## gas-phase dissociation RuCpCl(CO)2 → RuCpCl(CO) + CO
PBE0-D3(BJ)//ωB97X-D3(BJ) results
remark: not checked against measurements
bond dissociation energy at 0 K: 1.70 eV

## MoH (P63/mmc)
RPBE//rev-vdW-DF2 results
remark: not checked against measurements
harmonic enthalpy of formation at 298 K (from solid Mo and H2 gas at 1 bar): 0.057 eV/atom

## the reaction AlH3Cl* → AlH2Cl* + H* on Al-terminated θ-CuAl2(001)
rev-vdW-DF2 results
remark: this method puts whole depositions too far uphill
reaction energy (each species adsorbed separately): 0.28 eV

## clean Si(001) 2×1, reaction AsH2C(CH3)3(g) → AsHC(CH3)3* + H* (dissociative adsorption; AsHC(CH3)3 goes to the Si atom and H to the Ge atom) at the two atoms of one dimer (bare Si and bare Ge), slab model with a 2.36 nm² lateral cell
r2SCAN+rVV10 results
zero-point correction to the activation barrier (from the adsorbed state): -0.08 eV
zero-point correction to the transition-state energy (relative to the separated reactants): -0.05 eV
zero-point correction to the adsorption energy before reaction: 0.03 eV
zero-point correction to the reaction energy (from the separated reactants to the product): 0.02 eV

## a-In–Ga–Zn–O with cation ratio In:Ga:Zn = 1:4:1, Ga atom (bonded to 4 O; 2.46 Å from the defect) at interstitial H (charge +1; as a hydroxyl; nearest metals Ga at 2.5 Å, In at 2.7 Å, Ga at 2.8 Å, In at 3.1 Å and Ga at 3.2 Å)
r2SCAN results
remark: not checked against measurements; a learned potential made the glass; without the cell's charged background, about 0.2 eV higher per unit of positive charge; with the core hole its sign may differ
initial-state Ga 1s binding-energy shift (relative to its element's mean in the defect-free film): 0.58 eV
initial-state Ga 1s binding-energy shift (relative to the same atom without the defect): 0.33 eV

## amorphous SiO₂ bearing 4.1 OH groups per square nanometer, adsorbed product of the step O-H* + O-Hf(NEt2)3* → (O)2Hf(NEt2)2* + HNEt2 (earlier: Hf(NEt2)4 binds at O-H and loses NEt2 as HNEt2), surface coverage 0.69 nm⁻²
r2SCAN on r2SCAN+rVV10 geometries results
remark: one small patch, and a learned potential made the glass; the surface is metastable, as it has a lower form; the product may have lower forms
shift of the vacuum level by the adsorbate (relative to the adsorbate-free surface): -0.28 eV

## gas-phase dissociative electron attachment e⁻ + SiF2(OMe) → SiF2⁻ + OCH3
B2GP-PLYP-D3(BJ)//ωB97X-D3(BJ) results
remark: not checked against measurements
thermochemical threshold energy at 0 K: 2.65 eV

## the reaction CH3C(CH2)CHC(CH3)CH2O* + O* → CH3C(CH)CHC(CH3)CH2O* + OH* on Ru(10-11)
optB88-vdW//rev-vdW-DF2 results
remark: not checked against measurements
reaction energy (each species adsorbed separately): 0.07 eV